Crystal; Space group; Theory; Eg (r2SCAN+SOC) [eV]
UO2Br2; Pnma; r2SCAN with spin–orbit coupling; 1.22
Ta2Sb2S7; Imm2; r2SCAN with spin–orbit coupling; 0.36